{"formula": "TiPt2S2Se4", "sg": "P-3m1", "case": "neutral Ti vacancy, 36-atom cell", "xc": "r²SCAN+D3(BJ)", "remark": "doubtful: the average over energy may be far from the value at the Fermi level itself, and can even change the other way", "density of states within about 0.4 eV of the Fermi energy [states/eV per atom]": 0.354}
{"formula": "intermetallic Zr8Bi", "sg": "I4/mmm", "xc": "hybrid DFT (HSE06)", "density of states within about 0.4 eV of the Fermi energy [states/eV per atom]": 0.887}
{"formula": "Zr5CSb3", "sg": "P6_3/mcm", "case": "point defect O(i)[0], supercell of 36 atoms", "xc": "rMS-RPBEl", "density of states within about 0.4 eV of the Fermi energy [states/eV per atom]": 0.495}
{"formula": "intermetallic Sr2Au3CuGa4", "sg": "C222", "case": "point defect Ge(Ga) (site 1 of 3), 1 in every 12 substituted", "xc": "DFT (r2SCAN)", "density of states within about 0.4 eV of the Fermi energy [states/eV per atom]": 0.406}
{"formula": "tantalum vanadium cadmium bromide TaVCdBr6", "sg": "Cm", "xc": "DFT (LDA)", "density of states within about 0.4 eV of the Fermi energy [states/eV per atom]": 0.353, "near-EF spin polarization [%]": 64.45, "maximum site-projected spin moment [Bohr magnetons]": 1.394}
{"formula": "intermetallic Ba4Mg5La", "sg": "P4/mmm", "xc": "r²SCAN+D4", "density of states within about 0.4 eV of the Fermi energy [states/eV per atom]": 0.939}
{"formula": "barium gold silicide BaAu3Si", "sg": "I4mm", "case": "point defect Zn(Au) (9-fold site), 1 in every 15 substituted", "xc": "DFT (r2SCAN)", "density of states within about 0.4 eV of the Fermi energy [states/eV per atom]": 0.384}
{"formula": "tantalum molybdenum rhenium selenide TaMo2ReSe8", "sg": "Pmm2", "xc": "DFT (r2SCAN)", "remark": "doubtful: the cells may be in different spin or electronic states, so their differences needn't come from the stated change", "density of states within about 0.4 eV of the Fermi energy [states/eV per atom]": 0.401}
{"formula": "intermetallic Mg14CuBi", "sg": "P-6m2", "xc": "AM05", "density of states within about 0.4 eV of the Fermi energy [states/eV per atom]": 0.425}
{"formula": "intermetallic LaRh2Cu4", "sg": "I4/mmm", "case": "point defect La(Rh)[0], supercell of 28 atoms", "xc": "hybrid DFT (HSE06)", "density of states within about 0.4 eV of the Fermi energy [states/eV per atom]": 0.488}
{"formula": "Ta2CN", "sg": "P-6m2", "xc": "r²SCAN-L", "density of states within about 0.4 eV of the Fermi energy [states/eV per atom]": 0.516}
{"formula": "CoSn2", "sg": "I4/mcm", "case": "Ti substituting for Co, 1 in 8", "xc": "DFT (LDA)", "density of states within about 0.4 eV of the Fermi energy [states/eV per atom]": 0.647}
{"formula": "intermetallic Nb2Pd9Bi", "sg": "P4/mmm", "case": "point defect W(Nb), 1 in every 4 substituted", "xc": "WC", "density of states within about 0.4 eV of the Fermi energy [states/eV per atom]": 0.809}
{"formula": "platinum palladium germanide Pt2PdGe", "sg": "Fmmm", "case": "point defect Fe(Pt) (13-fold site), 1 in every 16 substituted", "xc": "r²SCAN+rVV10", "density of states within about 0.4 eV of the Fermi energy [states/eV per atom]": 0.358, "near-EF spin polarization [%]": -16.42, "net magnetic moment of the simulation cell (spin only) [Bohr magnetons]": 3.004, "maximum site-projected spin moment [Bohr magnetons]": 3.129}
{"formula": "uranium iridium germanide UIr2Ge2", "sg": "I4/mmm", "case": "point defect Pt(Ir), 1 in every 10 substituted", "xc": "DFT-PBEsol", "remark": "not the ground state", "density of states within about 0.4 eV of the Fermi energy [states/eV per atom]": 1.525, "near-EF spin polarization [%]": 64.54, "net magnetic moment of the simulation cell (spin only) [Bohr magnetons]": 11.29, "maximum site-projected spin moment [Bohr magnetons]": 1.975}
{"formula": "GeSi15", "sg": "R3", "xc": "LAK", "remark": "doubtful", "density of states within about 0.4 eV of the Fermi energy [states/eV per atom]": 0.047}
{"formula": "lanthanum manganese platinum arsenide La2MnPt3As4", "sg": "P-4m2", "xc": "DFT-PBEsol", "remark": "not the ground state", "density of states within about 0.4 eV of the Fermi energy [states/eV per atom]": 0.506, "near-EF spin polarization [%]": -32.93, "maximum site-projected spin moment [Bohr magnetons]": 3.371}
{"formula": "AgGaSn2", "sg": "P4/mmm", "case": "Ge substituting for Sn, 5% Ge", "xc": "hybrid DFT (HSE06)", "remark": "doubtful", "density of states within about 0.4 eV of the Fermi energy [states/eV per atom]": 0.317}
{"formula": "intermetallic Zr4Ru5Ga", "sg": "P4/mmm", "case": "point defect Zr(Ru)[0] (site 1 of 3), supercell of 40 atoms", "xc": "DFT (r2SCAN)", "density of states within about 0.4 eV of the Fermi energy [states/eV per atom]": 0.444}
{"formula": "intermetallic YAuBi2", "sg": "C2/m", "xc": "HSEsol", "density of states within about 0.4 eV of the Fermi energy [states/eV per atom]": 0.336}
{"formula": "Rh2CuAl8", "sg": "C2/m", "case": "Si substituting for Al (13-fold site), 1 in 24", "xc": "DFT-PBEsol", "density of states within about 0.4 eV of the Fermi energy [states/eV per atom]": 0.274}
{"formula": "intermetallic LaPtPdGa2", "sg": "Cmme", "xc": "DFT-PBEsol", "density of states within about 0.4 eV of the Fermi energy [states/eV per atom]": 0.587}
{"formula": "beta-Ti3Au", "sg": "Pm-3n", "case": "point defect Ru(Ti), 1 in every 24 substituted", "xc": "DFT (r2SCAN)", "density of states within about 0.4 eV of the Fermi energy [states/eV per atom]": 0.913}
{"formula": "barium silver zinc fluoride BaAg2ZnF8", "sg": "P-1", "case": "point defect F(i)[0], supercell of 36 atoms", "xc": "optB88-vdW", "density of states within about 0.4 eV of the Fermi energy [states/eV per atom]": 0.377}
{"formula": "Ti2MnIr2CoAl2", "sg": "P-4m2", "xc": "BEEF-vdW", "remark": "doubtful", "density of states within about 0.4 eV of the Fermi energy [states/eV per atom]": 0.483, "near-EF spin polarization [%]": 56.26, "maximum site-projected spin moment [Bohr magnetons]": 0.697}
{"formula": "intermetallic SrLa2Ag", "sg": "P4mm", "xc": "DFT (r2SCAN)", "density of states within about 0.4 eV of the Fermi energy [states/eV per atom]": 1.157}
{"formula": "iridium rhodium germanide IrRhGe4", "sg": "Fddd", "case": "point defect As(Ge), 1 in every 16 substituted", "xc": "DFT (LDA)", "density of states within about 0.4 eV of the Fermi energy [states/eV per atom]": 0.375}
{"formula": "intermetallic CrRhPt14", "sg": "P4/mmm", "case": "point defect Zn(Pt) (site 5 of 5), 1 in every 28 substituted", "xc": "vdW-DF2", "density of states within about 0.4 eV of the Fermi energy [states/eV per atom]": 1.248, "near-EF spin polarization [%]": 13.91, "net magnetic moment of the simulation cell (spin only) [Bohr magnetons]": 3.959, "maximum site-projected spin moment [Bohr magnetons]": 2.342}
{"formula": "indium palladium bismuth antimonide InPd4Bi2Sb", "sg": "Imm2", "xc": "r²SCAN+SOC", "density of states within about 0.4 eV of the Fermi energy [states/eV per atom]": 0.450}
{"formula": "1T-ZrTe2", "sg": "P-3m1", "xc": "optB86b-vdW", "remark": "doubtful", "density of states within about 0.4 eV of the Fermi energy [states/eV per atom]": 0.317}
{"formula": "Mg4LaCePtCu", "sg": "Amm2", "xc": "PBEsol+SOC", "density of states within about 0.4 eV of the Fermi energy [states/eV per atom]": 1.449, "maximum site-projected spin moment [Bohr magnetons]": 0.569, "maximum magnitude of the site-projected orbital moment [Bohr magnetons]": 0.689, "excess enthalpy over a mechanical mixture of Amm2 Mg4La2PtCu and Amm2 Mg4Ce2PtCu [meV per atom]": -4.478}
{"formula": "In3SbTe2", "sg": "P-3m1", "xc": "DFT (LDA)", "density of states within about 0.4 eV of the Fermi energy [states/eV per atom]": 0.371}